Within LDA (VWN), AlBGa2N4 [P-42m] ((001) biaxial strain, ε_∥ = +1.5%, ε_⊥ = 0) is found to have a calculated band gap of 2.8 eV.
MnFeSi4 [P4/mmm] was studied in PBEsol+DMFT, where its calculated band gap equals 0.0 eV.
N2Zr3 [R-3m] (under uniaxial strain of +2.4% in the [1-100] direction, other dimensions fixed) was studied in PBEsol, where its calculated band gap equals 0.0 eV.
Within mBEEF, wurtzite cadmium selenide [P6_3mc] ((10-10)-plane biaxial strain: +1%) is found to have a calculated band gap of 1.2 eV. Experimentally, unstrained CdSe (P63mc) has a band gap of 1.7 eV (bulk).